Calculated properties

formula; space group; system; theory; volume per atom [Å^3/atom]
Ti₆VSiC₄; P6̄m2; biaxially strained by +1% in the (101̄0) plane; SevenNet-l3i5 (machine-learned potential); 12.4
La2AuO4; I4/mmm; -; PBEsol; 15.0